First-principles data

Formula & Symmetry & Functional & Result \\
\hline
MgCo2O3 & Cmcm & r²SCAN+U & formation energy from the elements -1.84 eV atom⁻¹ \\
La$_{2}$FeS$_{4}$ & #13 & r²SCAN+rVV10 & maximum local moment m$_{max}$ 3.18 μ_B; net magnetization 0.00 T; FM stabilisation energy against the most favourable competing order -65 meV per magnetic atom \\
SrCeBiAuO$_{6}$ & #6 & GGA-PBEsol & density ρ 8.30 g/cm³; E$_{hull}$ (compound itself excluded from the hull) 67 meV atom⁻¹ \\
TbMgPb & I4/mmm & r²SCAN & V/N 26.3 Å3/atom \\
Hf$_{2}$Fe$_{3}$Co & #166 & r²SCAN & V/N 14.3 Å3/atom \\
YNi$_{2}$Au$_{3}$ & #164 & r²SCAN & V/N 16.8 Å3/atom \\
MnCo$_{3}$Al$_{3}$ & #166 & r²SCAN & bulk modulus K 153 GPa \\
CsNa2Sc2TiSe6 & P-3m1 & r²SCAN & V/N 24.4 Å3/atom \\